DFT results

[RPBE] Zn6Ag6Mg(13-41) surface [R-3] (remark: on (13−41), next to Ag and Zn): energy of O2's fragments side by side in RPBE = -3.19 eV
[RPBE] SnPd2Sb(10-10) surface [P-6m2] (remark: on the Sn side of (10−10), next to Pd and Sn): energy of O2's fragments side by side in RPBE = -2.35 eV
[RPBE] Al3Pt2(01-11) surface [P-3m1] (remark: on (01−11), next to Al): energy of O2's fragments side by side in RPBE = -4.88 eV
[RPBE] Pd21Mn11(111) surface [P4/mmm] (remark: on the Mn7Pd9 side of (111), next to Mn and Pd): energy of O2's fragments side by side in RPBE = -4.71 eV